Calculated properties

ZrCuGe in P63/mmc
functional: HISS
atomic volume: 16 A^3/atom